First-principles data

Within GGA-PBEsol, rock-salt GdBi (+1.6% (111) biaxial strain, out-of-plane dimension fixed) is found to have a net spin moment of 3.49 μB/atom.

Within r2SCAN meta-GGA, Ba4Fe2O7 (space group P21/c) is found to have a net spin moment of 0.00 μB/atom.

B2 HfCo (space group Pm-3m) (in the HfRu lattice) was studied in WC, where its net spin moment equals 0.45 μB/atom.

Fe7Co4Ni3 (space group Pm) (+1.5% shear strain between [001] and [010]) was studied in GGA-PBEsol, where its net spin moment equals 1.82 μB/atom.